Crystal	System	Theory	Remark	Bond-averaged ICOHP before surface treatment for the surviving backbonds to O and Ru of a surface Ru atom to which the treatment attaches 1 Cl [eV]	Bond-averaged ICOHP after surface treatment for the surviving backbonds to O and Ru of a surface Ru atom with 1 newly attached Cl [eV]
Cl/O/Ru(0001) coadsorption system (7.9 Cl/nm² added to 1/4 ML of hcp-site O in a 2×2 pattern)	lateral cell area of 1.01 nm²	r2SCAN+rVV10	from a provisional projection	-1.64	-1.59